Calculations on the magnesium tantalum oxide Mg3Ta6O11 (P-3m1, No. 164) (temperature: 300) with Boltzmann equation in the hybrid HSE06 yield a κ_l,avg (HSE06, T = 300 K) of 18.1 W/mK, a lattice thermal conductivity along the least conductive direction at 300 K (BTE, HSE06) of 15.00 W/mK, a κ_L anisotropy (max/min) at 300 K from the HSE06 phonon BTE of 1.31, an average phonon linewidth as a percentage of frequency at 300 K from a BTE calculation at the HSE06 level of 0.86 % and a coherence fraction κ_C/κ_L at 300 K (HSE06, BTE) of 1.39 %.
Calculations on silver phosphide (Ag3P) (I-43d, No. 220) (spin-restricted) with r2SCAN+rVV10 yield a calculated smallest valence-to-conduction band separation at the same k-point of 0.49 eV.